Simulation summary

Within r2SCAN+SOC, cubic BaSiF6 (barium silicofluoride) (Fm-3m, cubic) is found to have a valence split off energy of 0.033 eV, a valence spin splitting of 0.00 meV, a valence spin splitting coefficient α of 0.00 eV Å, a conduction spin splitting of 0.00 meV and a conduction spin splitting coefficient α of 0.00 eV Å.
Within r2SCAN+SOC, orthorhombic Cd2 Mg1 S1 Se2 (Cmc2_1, orthorhombic) is found to have a valence split off energy of 0.28 eV, a valence spin splitting of 0.00 meV and a conduction spin splitting of 0.00 meV.
monoclinic Sc2Se3 (scandium sesquiselenide) (C2/m, monoclinic) was studied in r2SCAN+SOC, where its valence split off energy equals 0.44 eV, its valence spin splitting equals 0.00 meV, its valence spin splitting coefficient α equals 0.00 eV Å, its conduction spin splitting equals 0.00 meV and its conduction spin splitting coefficient α equals 0.00 eV Å.
cubic As1 Cl6 Rb1 (F-43m, cubic) was studied in r2SCAN+SOC, where its valence split off energy equals 0.070 eV, its valence spin splitting equals 0.00 meV and its conduction spin splitting equals 0.00 meV.
Within r2SCAN+SOC, trigonal Cu1 Sc1 Se2 (P3m1, trigonal) is found to have a valence split off energy of 0.21 eV, a valence spin splitting of 0.00 meV, a valence spin splitting coefficient α of 0.08 eV Å and a conduction spin splitting of 0.00 meV.
Within r2SCAN+SOC, Cd4TeSeS2 (I-42m) is found to have a valence split off energy of 0.38 eV, a valence spin splitting of 0.00 meV and a conduction spin splitting of 0.00 meV.
tetragonal Al2 As1 P1 (P-4m2, tetragonal) was studied in r2SCAN+SOC, where its valence split off energy equals 0.19 eV, its valence spin splitting equals 0.00 meV and its conduction spin splitting equals 0.00 meV.
Within r2SCAN+SOC, tetragonal Ca3 Se4 Sr1 (P4/mmm, tetragonal) is found to have a valence split off energy of 0.40 eV, a valence spin splitting of 0.00 meV, a valence spin splitting coefficient α of 0.00 eV Å, a conduction spin splitting of 0.00 meV and a conduction spin splitting coefficient α of 0.00 eV Å.
Within r2SCAN+SOC, cubic B3 Li1 N6 Sr4 (Im-3m, cubic) is found to have a valence split off energy of 0.030 eV, a valence spin splitting of 0.00 meV, a valence spin splitting coefficient α of 0.00 eV Å, a conduction spin splitting of 0.00 meV and a conduction spin splitting coefficient α of 0.00 eV Å.
orthorhombic As1 Ca2 Mg1 P1 (Cmc2_1, orthorhombic) was studied in r2SCAN+SOC, where its valence split off energy equals 0.14 eV, its valence spin splitting equals 8 meV, its valence spin splitting coefficient α equals 0.23 eV Å and its conduction spin splitting equals 0.00 meV.
cubic Be4 O7 Te1 (F-43m, cubic) was studied in r2SCAN+SOC, where its valence split off energy equals 0.011 eV, its valence spin splitting equals 0.00 meV and its conduction spin splitting equals 0.00 meV.
Within r2SCAN+SOC, tetragonal Al1 Cd2 Li1 Te4 (I-4, tetragonal) is found to have a valence split off energy of 0.82 eV, a valence spin splitting of 0.00 meV, a conduction spin splitting of 0.00 meV and a conduction spin splitting coefficient α of 0.14 eV Å.